crystal, space group, system, method, remark, result
Pb2Si, I-4m2, -, HSE, -, density of states within about 0.2 eV of the Fermi level 0.182 states/eV per atom
NiGeSb, R-3m, -, GGA-PBEsol, -, lowest optical phonon at the zone centre (negative if imaginary) 39.30 cm⁻¹
Ti2WNbRu4, P4/mmm, -, r²SCAN, -, theoretical band gap 0.00 eV
Ba2AgAs, R3m, on the lattice of Ba2AgP, SOGGA11-X, -, theoretical band gap 2.32 eV
OsGa2, I4/mmm, -, GGA-PBEsol, -, volume 14.0 Å³ per atom
La2In2O2Se3S, Pmc21, -, HSE, -, lowest optical phonon at the zone centre (negative if imaginary) -39.98 cm⁻¹
Sc2InN3, I4/mmm, -, GGA-PBEsol, -, volume 11.6 Å³ per atom
MgAl3O, Pm-3m, -, MACE-MPA-0 (machine-learned potential), doubtful: the cell is unstable against strain in DFT, longitudinal speed of sound in a polycrystal 9.769 km/s; transverse speed of sound in a polycrystal 2.150 km/s; elastic Debye temperature 297.2 K